Simulation summary

AgZn₂TlS₄ [No. 121] by MACE-MPA-0 (machine-learned potential) => single-crystal elastic constant C44 26.86 GPa, maximum zone-centre phonon frequency ω_max of the modelled cell 282.4 cm^-1, Hill-averaged Poisson ratio 0.344, longitudinal acoustic velocity (polycrystalline average) 3.967 km s⁻¹, shear sound speed (polycrystalline) 1.935 km s⁻¹, ΘD (elastic) 227.5 K
Ba4Au2O [I4/mmm] by MACE-MPA-0 (machine-learned potential) => single-crystal elastic constant C44 11.02 GPa, Hill-averaged Poisson ratio 0.301, longitudinal acoustic velocity (polycrystalline average) 2.710 km s⁻¹, shear sound speed (polycrystalline) 1.446 km s⁻¹, ΘD (elastic) 147.2 K
hexagonal La2O3 [P-3m1] by PBEsol => single-crystal elastic constant C44 64.22 GPa, Hill-averaged Poisson ratio 0.342, longitudinal acoustic velocity (polycrystalline average) 5.178 km s⁻¹, shear sound speed (polycrystalline) 2.538 km s⁻¹, ΘD (elastic) 337.1 K [measured: Debye temperature 433 K]
Ni₃Cu₅In₄ [No. 164] by PET-OMat-S (machine-learned potential) => single-crystal elastic constant C44 15.59 GPa, Hill-averaged Poisson ratio 0.428, longitudinal acoustic velocity (polycrystalline average) 3.921 km s⁻¹, shear sound speed (polycrystalline) 1.388 km s⁻¹, ΘD (elastic) 191.9 K
CaPd₂Zn₂ [No. 139] by PET-OMat-S (machine-learned potential) => single-crystal elastic constant C44 23.19 GPa, Hill-averaged Poisson ratio 0.361, longitudinal acoustic velocity (polycrystalline average) 3.945 km s⁻¹, shear sound speed (polycrystalline) 1.841 km s⁻¹, ΘD (elastic) 230.5 K
Mg₃Ag₄Al [No. 139] by PET-OMAD-S (machine-learned potential) => single-crystal elastic constant C44 54.47 GPa, Hill-averaged Poisson ratio 0.332
Sc₅Ag₄Al [No. 123] by PET-MAD-S 1.6 (machine-learned potential) => single-crystal elastic constant C44 54.25 GPa, Hill-averaged Poisson ratio 0.290, longitudinal acoustic velocity (polycrystalline average) 4.728 km s⁻¹, shear sound speed (polycrystalline) 2.572 km s⁻¹, ΘD (elastic) 315.2 K
Ru₅Rh₃Co₄ [No. 156] by MACE-MPA-0 (machine-learned potential) => single-crystal elastic constant C44 110.6 GPa, Hill-averaged Poisson ratio 0.277
ordered Rb₀.₅K₀.₅Cl [No. 225] by PBEsol => single-crystal elastic constant C44 7.41 GPa, Hill-averaged Poisson ratio 0.279, longitudinal acoustic velocity (polycrystalline average) 3.540 km s⁻¹, shear sound speed (polycrystalline) 1.959 km s⁻¹, ΘD (elastic) 214.9 K [measured: Rb0.5K0.5Cl (alloy, rock salt, Fm-3m): Poisson's ratio 0.288 (300 K, Hill average from single-crystal constants, resonance), longitudinal speed of sound 3.393 km/s (300 K, Hill average from single-crystal constants, resonance), transverse speed of sound 1.851 km/s (300 K, Hill average from single-crystal constants, resonance), Debye temperature 191 K (300 K, from elastic constants, Hill average from single-crystal constants, resonance)]
TiNb2Ge2 [P4/mbm] by PET-MAD-S 1.6 (machine-learned potential) => single-crystal elastic constant C44 103.3 GPa, Hill-averaged Poisson ratio 0.243, longitudinal acoustic velocity (polycrystalline average) 5.897 km s⁻¹, shear sound speed (polycrystalline) 3.436 km s⁻¹, ΘD (elastic) 446.2 K
BaPd₃Ga₄ [No. 123] by PET-MAD-S 1.6 (machine-learned potential) => single-crystal elastic constant C44 26.36 GPa, Hill-averaged Poisson ratio 0.379
Sc2ZrCo3 [P4/mmm] by MACE-MPA-0 (machine-learned potential) => single-crystal elastic constant C44 46.29 GPa, Hill-averaged Poisson ratio 0.300, longitudinal acoustic velocity (polycrystalline average) 5.537 km s⁻¹, shear sound speed (polycrystalline) 2.957 km s⁻¹, ΘD (elastic) 393.1 K
Y₅CuGa₄ [No. 123] by PET-OMAD-S (machine-learned potential) => single-crystal elastic constant C44 48.33 GPa, Hill-averaged Poisson ratio 0.298, longitudinal acoustic velocity (polycrystalline average) 4.258 km s⁻¹, shear sound speed (polycrystalline) 2.283 km s⁻¹, ΘD (elastic) 272.5 K
LiAl5S4Se4 [P-42m] by PET-OMAD-S (machine-learned potential) => single-crystal elastic constant C44 24.98 GPa, maximum zone-centre phonon frequency ω_max of the modelled cell 476.0 cm^-1, Hill-averaged Poisson ratio 0.234, longitudinal acoustic velocity (polycrystalline average) 4.734 km s⁻¹, shear sound speed (polycrystalline) 2.789 km s⁻¹, ΘD (elastic) 327.3 K
MgHg₂ZnSe₄ [No. 121] by r2SCAN => single-crystal elastic constant C44 24.85 GPa, maximum zone-centre phonon frequency ω_max of the modelled cell 275.7 cm^-1, excess enthalpy over a mechanical mixture of I-42m Hg₃ZnSe₄ and I-42m Mg₃ZnSe₄ 6.901 meV atom⁻¹, Hill-averaged Poisson ratio 0.353, longitudinal acoustic velocity (polycrystalline average) 3.502 km s⁻¹, shear sound speed (polycrystalline) 1.668 km s⁻¹
Cd₂SnSiAs₄ [No. 82] by PBEsol => single-crystal elastic constant C44 37.83 GPa, Hill-averaged Poisson ratio 0.302, longitudinal acoustic velocity (polycrystalline average) 4.259 km s⁻¹, shear sound speed (polycrystalline) 2.266 km s⁻¹, ΘD (elastic) 255.4 K
RhNi₄ [No. 87] by PET-OMat-S (machine-learned potential) => single-crystal elastic constant C44 130.1 GPa, Hill-averaged Poisson ratio 0.302, longitudinal acoustic velocity (polycrystalline average) 5.818 km s⁻¹, shear sound speed (polycrystalline) 3.098 km s⁻¹, ΘD (elastic) 455.9 K
Ti₃AgTe₆ [No. 148] by PET-OMAD-S (machine-learned potential) => single-crystal elastic constant C44 25.95 GPa, Hill-averaged Poisson ratio 0.280, longitudinal acoustic velocity (polycrystalline average) 3.223 km s⁻¹, shear sound speed (polycrystalline) 1.782 km s⁻¹, ΘD (elastic) 201.7 K
Co₇Pt [No. 225] by PBEsol => single-crystal elastic constant C44 160.5 GPa, largest atomic spin magnetic moment 1.763 μ_B, alloy formation energy referenced to the Fm-3m phases of cobalt and platinum -10.72 meV atom⁻¹, Hill-averaged Poisson ratio 0.292, longitudinal acoustic velocity (polycrystalline average) 5.797 km s⁻¹, shear sound speed (polycrystalline) 3.144 km s⁻¹
Rb2LiCrBr6 [P-3m1] by PBEsol => single-crystal elastic constant C44 1.07 GPa, largest atomic spin magnetic moment 2.858 μ_B, Hill-averaged Poisson ratio 0.332
CsMo₃Te₃ [No. 176] by PBEsol => single-crystal elastic constant C44 12.99 GPa, Hill-averaged Poisson ratio 0.260, longitudinal acoustic velocity (polycrystalline average) 2.687 km s⁻¹, shear sound speed (polycrystalline) 1.530 km s⁻¹, ΘD (elastic) 165.2 K
Ag2HgBr4 [I-4] by PBEsol0 => single-crystal elastic constant C44 5.85 GPa, maximum zone-centre phonon frequency ω_max of the modelled cell 164.9 cm^-1, Hill-averaged Poisson ratio 0.346, longitudinal acoustic velocity (polycrystalline average) 1.768 km s⁻¹, shear sound speed (polycrystalline) 0.858 km s⁻¹, ΘD (elastic) 91.58 K
Zr₂NbRh [No. 123] by PET-OMAD-S (machine-learned potential) (remark: doubtful: the cell is unstable against strain in DFT) => single-crystal elastic constant C44 45.69 GPa, Hill-averaged Poisson ratio 0.370, longitudinal acoustic velocity (polycrystalline average) 4.680 km s⁻¹, shear sound speed (polycrystalline) 2.126 km s⁻¹, ΘD (elastic) 270.8 K
BaFeRhP₂ [No. 119] by MACE-MPA-0 (machine-learned potential) => single-crystal elastic constant C44 34.18 GPa, Hill-averaged Poisson ratio 0.278, longitudinal acoustic velocity (polycrystalline average) 4.597 km s⁻¹, shear sound speed (polycrystalline) 2.551 km s⁻¹, ΘD (elastic) 315.4 K